r²SCAN+rVV10 predicts that a free-standing fluorite-type CeO₂ (Fm-3m) nanosheet with (110) faces and 8 cation layers (+2% in-plane biaxial strain, unpassivated) (remark: not checked against measurements) has an effective coordination number in cation layer 1 from the surface, averaged over both faces of 5.8, an effective coordination number in cation layer 2 from the surface, averaged over both faces of 7.8, an effective coordination number in cation layer 3 from the surface, averaged over both faces of 7.9 and an effective coordination number in cation layer 4 from the surface, averaged over both faces of 8.0.